We ran r²SCAN+rVV10 on Cs2LiAlAs2 in Ibam and found that its formation energy per atom is -0.8 eV atom⁻¹.
When Ir24Ge2O3 in P-1 is calculated with DFT-r2SCAN, the formation energy per atom is -0.2 eV atom⁻¹.
We ran HSE06+D3 on zinc-blende BeSe in F-43m and found that its formation energy per atom is -0.9 eV atom⁻¹.
When Sc2Zr17Cu6Ga3Si25S4 in Amm2 is calculated with DFT (LDA), the formation energy per atom is -0.9 eV atom⁻¹.